DFT results

We ran ωB97M-V/SMD//B3LYP-D4 on the W-N bond-breaking reaction in wet etching of an oxidized tungsten nitride surface (modeled as the cluster WO2(OH)-NHWO2OH) by aqueous HF2⁻ (with 3 extra explicit water molecules and 1 M etchant, route where the new group first attaches to the metal) (remark: this method missed its lab check; the metal has fewer neighbors than in many solids, so may react far more easily than its film; the metal may hold too few waters; ωB97M-V's barriers on metals are below measured ones; forms with a further bridge, which can be much lower, were left out) and found that its effective activation Gibbs energy at 25 °C (maximum rise above the lowest preceding minimum, reactants included) is 32.2 kJ mol⁻¹ and its log₁₀(k_TST/s⁻¹) per bond (25 °C, [etchant] = 1 M) is 7.2.